Simulation summary

1. V2W3Al (C2/m, #12): r2SCAN meta-GGA plasma frequency 2.64 eV, rms Fermi velocity 2.36 ×10⁵ m/s, resistivity times mean free path 18.3 ×10⁻¹⁶ Ω m², lowest plasma frequency 2.29 eV, highest plasma frequency 2.99 eV, resistivity times mean free path along best axis 15.5 ×10⁻¹⁶ Ω m²